DFT results

According to LAK with a full core hole on r²SCAN geometries, an O atom (neighbours Ga at 1.87 Å (which has 4 O), Zn at 1.94 Å (4 O), In at 2.13 Å (5 O); 2.86 Å from the defect) at an O vacancy (charge +2; the missing O was bonded to 1 In and 2 Zn; nearest metals Zn at 1.9 Å, Zn at 2.2 Å, Zn at 2.6 Å, In at 3.0 Å and In at 3.4 Å) in non-crystalline In–Ga–Zn oxide with [In]:[Ga]:[Zn] = 1:1:4 (remark: such values missed their lab check; a learned potential made the glass) has a chemical shift of the O K absorption edge onset vs. the same atom with the defect absent of -0.51 eV and an O K-edge NEXAFS centroid shift referenced to the same atom without the defect of 0.03 eV.
According to r²SCAN with a full core hole, an O atom (of a hydroxyl; neighbours Zn at 2.10 Å (which has 4 O), In at 2.18 Å (6 O), In at 2.35 Å (5 O); H at 0.996 Å; 1.0 Å from the defect) at interstitial H (charge +1; as a hydroxyl; nearest metals Zn at 2.2 Å, Zn at 2.5 Å, In at 2.6 Å, In at 2.8 Å and In at 2.8 Å) in non-crystalline In–Ga–Zn oxide with [In]:[Ga]:[Zn] = 1:1:2 (remark: such values missed their lab check; a learned potential made the glass) has a chemical shift of the O K absorption edge onset vs. the same atom with the defect absent of 1.70 eV and an O K-edge NEXAFS centroid shift referenced to the same atom without the defect of 0.82 eV.
According to r²SCAN with a full core hole, an O atom (of a hydroxyl; neighbours Zn at 2.00 Å (which has 5 O), Zn at 2.00 Å (4 O), Zn at 2.02 Å (4 O); H at 1.022 Å; 1.02 Å from the defect) at interstitial H (charge +1; as a hydroxyl; nearest metals Zn at 2.4 Å, Zn at 2.4 Å, Zn at 2.4 Å, Zn at 2.5 Å and Zn at 2.5 Å) in amorphous In-Zn-O with In:Zn = 1:5 (remark: such values missed their lab check; a learned potential made the glass) has a chemical shift of the O K absorption edge onset vs. the same atom with the defect absent of 1.93 eV and an O K-edge NEXAFS centroid shift referenced to the same atom without the defect of 1.34 eV.
According to LAK with a full core hole on r²SCAN geometries, the O atom (of those within 4 Å) whose 1s level changes most at an O vacancy (charge +2) in non-crystalline In–Ga–Zn oxide with [In]:[Ga]:[Zn] = 1:3:6 (remark: such values missed their lab check; a learned potential made the glass; some sites aren't minima in HSE06; most sites include a lasting rearrangement of the glass) has an O K-edge onset shift relative to the same atom without the defect, averaged over 37 sites of -0.17 eV, an edge-onset shift ΔE in the O K-edge absorption spectrum versus the same atom in the defect-free host, lowest of 37 sites of -1.20 eV, an edge-onset shift ΔE in the O K-edge absorption spectrum versus the same atom in the defect-free host, highest of 37 sites of 0.37 eV, an O K-edge NEXAFS onset shift scatter (1σ, N = 37 sites) of 0.42 eV, a mean change in the oxygen K-edge X-ray absorption onset energy of the same atom on introducing the defect (4 sites coordinated to 2 Ga and 1 Zn) of -0.22 eV and a mean change in the oxygen K-edge X-ray absorption onset energy of the same atom on introducing the defect (3 sites coordinated to 2 Ga and 2 Zn) of 0.19 eV.
At the r²SCAN with a full core hole level, an O atom (neighbours In at 2.08 Å (which has 5 O), In at 2.12 Å (5 O), In at 2.12 Å (5 O); 2.68 Å from the defect) at an O vacancy (charge +2; the missing O was bonded to 3 In; nearest metals In at 2.4 Å, In at 2.6 Å, In at 2.8 Å, In at 2.8 Å and Ga at 2.9 Å) in amorphous In-Ga-O with In:Ga = 3:1 (remark: such values missed their lab check; a learned potential made the glass) shows a chemical shift of the O K absorption edge onset vs. the same atom with the defect absent of -0.38 eV and an O K-edge NEXAFS centroid shift referenced to the same atom without the defect of -0.19 eV.
At the r²SCAN with half a core hole level, an O atom (neighbours Ga at 1.82 Å (which has 4 O), Ga at 1.93 Å (4 O), In at 2.08 Å (5 O); 2.7 Å from the defect) at an O vacancy (charge +2; the missing O was bonded to 2 In and 1 Ga; nearest metals In at 2.0 Å, In at 2.4 Å, Ga at 2.6 Å, Ga at 3.0 Å and Ga at 3.4 Å) in amorphous In-Ga-Zn oxide (In:Ga:Zn = 3:2:1) (remark: such values missed their lab check; a learned potential made the glass) shows a chemical shift of the O K absorption edge onset vs. the same atom with the defect absent of -0.11 eV and an O K-edge NEXAFS centroid shift referenced to the same atom without the defect of -0.13 eV.
According to r²SCAN with half a core hole, an O atom (neighbours Ga at 1.82 Å (which has 4 O), In at 2.05 Å (5 O), In at 2.15 Å (6 O); 1.91 Å from the defect) at an O vacancy (charge +2; the missing O was bonded to 2 In, 1 Ga and 1 Zn; nearest metals In at 2.3 Å, In at 2.6 Å, Zn at 2.7 Å, Ga at 2.7 Å and In at 3.4 Å) in non-crystalline In–Ga–Zn oxide with [In]:[Ga]:[Zn] = 2:3:1 (remark: such values missed their lab check; a learned potential made the glass) has a chemical shift of the O K absorption edge onset vs. the same atom with the defect absent of 0.45 eV and an O K-edge NEXAFS centroid shift referenced to the same atom without the defect of 0.16 eV.
At the LAK with a full core hole on r²SCAN geometries level, an O atom (neighbours Ga at 1.85 Å (which has 4 O), In at 2.03 Å (4 O), In at 2.18 Å (5 O); 2.21 Å from the defect) at an O vacancy (charge +2; the missing O was bonded to 3 In and 1 Ga; nearest metals In at 2.2 Å, In at 2.3 Å, In at 2.5 Å, Ga at 2.6 Å and Ga at 3.1 Å) in non-crystalline In–Ga–Zn oxide with [In]:[Ga]:[Zn] = 2:1:3 (remark: such values missed their lab check; a learned potential made the glass) shows a chemical shift of the O K absorption edge onset vs. the same atom with the defect absent of 0.22 eV and an O K-edge NEXAFS centroid shift referenced to the same atom without the defect of -0.05 eV.
According to r²SCAN with half a core hole, an O atom (of a hydroxyl; neighbours In at 2.20 Å (which has 4 O), In at 2.25 Å (5 O), In at 2.34 Å (6 O); H at 0.972 Å; 0.97 Å from the defect) at interstitial H (charge +1; as a hydroxyl; nearest metals In at 2.5 Å, In at 2.6 Å, In at 2.7 Å, Zn at 2.9 Å and Ga at 3.2 Å) in amorphous InGaZnO4 of low density (4.75 g/cm³) (remark: such values missed their lab check; a learned potential made the glass) has a chemical shift of the O K absorption edge onset vs. the same atom with the defect absent of 2.40 eV and an O K-edge NEXAFS centroid shift referenced to the same atom without the defect of 1.35 eV.
According to r²SCAN with half a core hole, an O atom (neighbours Ga at 1.97 Å (which has 4 O), Ga at 1.99 Å (4 O), Zn at 2.11 Å (4 O), In at 2.30 Å (6 O); 2.21 Å from the defect) at an O vacancy (charge +2; the missing O was bonded to 1 In, 1 Ga and 1 Zn; nearest metals Ga at 2.1 Å, Zn at 2.1 Å, In at 2.3 Å, In at 3.7 Å and In at 3.8 Å) in non-crystalline In–Ga–Zn oxide with [In]:[Ga]:[Zn] = 2:1:1 (remark: such values missed their lab check; a learned potential made the glass) has a chemical shift of the O K absorption edge onset vs. the same atom with the defect absent of 0.30 eV and an O K-edge NEXAFS centroid shift referenced to the same atom without the defect of -0.07 eV.
At the r²SCAN with half a core hole level, an O atom (neighbours Zn at 1.90 Å (which has 4 O), Zn at 2.01 Å (4 O), Zn at 2.02 Å (4 O), In at 2.08 Å (5 O); 2.39 Å from the defect) at an O vacancy (charge +2; the missing O was bonded to 2 In and 2 Zn; nearest metals Zn at 2.1 Å, Zn at 2.5 Å, In at 2.5 Å, Zn at 2.9 Å and In at 2.9 Å) in amorphous In-Zn oxide (In:Zn = 1:3) (remark: such values missed their lab check; a learned potential made the glass; includes a lasting rearrangement of the glass) shows a chemical shift of the O K absorption edge onset vs. the same atom with the defect absent of -0.22 eV and an O K-edge NEXAFS centroid shift referenced to the same atom without the defect of 0.19 eV.
At the LAK with a full core hole on r²SCAN geometries level, an O atom (of a hydroxyl; neighbours Ga at 1.84 Å (which has 4 O), Zn at 2.00 Å (4 O); H at 0.973 Å; 0.97 Å from the defect) at interstitial H (charge +1; as a hydroxyl; nearest metals Ga at 2.5 Å, Zn at 2.6 Å, Ga at 3.2 Å, Zn at 3.3 Å and Ga at 3.3 Å) in amorphous Ga-Zn-O with Ga:Zn = 2:1 (remark: such values missed their lab check; a learned potential made the glass; includes a lasting rearrangement of the glass) shows a chemical shift of the O K absorption edge onset vs. the same atom with the defect absent of 1.22 eV and an O K-edge NEXAFS centroid shift referenced to the same atom without the defect of 0.79 eV.
According to r²SCAN with half a core hole, an O atom (neighbours In at 2.17 Å (which has 6 O), In at 2.20 Å (3 O), In at 2.23 Å (6 O), In at 2.34 Å (6 O); 3.5 Å from the defect) at an O vacancy (charge 0; the missing O was bonded to 3 In; nearest metals In at 1.7 Å, In at 1.8 Å, In at 2.8 Å, In at 3.3 Å and In at 3.7 Å) in amorphous In-Zn oxide (In:Zn = 2:1) (remark: such values missed their lab check; a learned potential made the glass) has a chemical shift of the O K absorption edge onset vs. the same atom with the defect absent of -0.83 eV and an O K-edge NEXAFS centroid shift referenced to the same atom without the defect of -0.27 eV.
According to r²SCAN with a full core hole, an O atom (neighbours Ga at 1.97 Å (which has 4 O), Ga at 2.10 Å (5 O), In at 2.12 Å (6 O), In at 2.23 Å (7 O); 1.89 Å from the defect) at an O vacancy (charge +2; the missing O was bonded to 2 In and 1 Ga; nearest metals Ga at 2.0 Å, In at 2.3 Å, In at 2.5 Å, Ga at 2.7 Å and In at 3.0 Å) in amorphous In-Ga-O with In:Ga = 2:1 (remark: such values missed their lab check; a learned potential made the glass) has a chemical shift of the O K absorption edge onset vs. the same atom with the defect absent of 0.68 eV and an O K-edge NEXAFS centroid shift referenced to the same atom without the defect of -0.81 eV.
According to r²SCAN with half a core hole, an O atom (of a hydroxyl; neighbours Ga at 1.87 Å (which has 4 O), Ga at 2.20 Å (5 O), Ga at 2.31 Å (5 O); H at 1.008 Å; 1.01 Å from the defect) at interstitial H (charge +1; as a hydroxyl; nearest metals Ga at 2.2 Å, Ga at 2.4 Å, Ga at 2.7 Å, Ga at 2.7 Å and Ga at 2.8 Å) in amorphous In-Ga-O with In:Ga = 1:2 (remark: such values missed their lab check; a learned potential made the glass; includes a lasting rearrangement of the glass) has a chemical shift of the O K absorption edge onset vs. the same atom with the defect absent of 1.36 eV and an O K-edge NEXAFS centroid shift referenced to the same atom without the defect of 1.23 eV.
At the r²SCAN with a full core hole level, an O atom (neighbours Ga at 1.87 Å (which has 4 O), Zn at 1.88 Å (3 O), In at 2.07 Å (5 O); 3.83 Å from the defect) at an O vacancy (charge 0; the missing O was bonded to 2 In, 1 Ga and 1 Zn; nearest metals In at 1.8 Å, Zn at 1.9 Å, In at 2.3 Å, Zn at 3.2 Å and Ga at 3.2 Å) in non-crystalline In–Ga–Zn oxide with [In]:[Ga]:[Zn] = 1:3:2 (remark: such values missed their lab check; a learned potential made the glass; includes a lasting rearrangement of the glass) shows a chemical shift of the O K absorption edge onset vs. the same atom with the defect absent of -0.42 eV and an O K-edge NEXAFS centroid shift referenced to the same atom without the defect of 0.36 eV.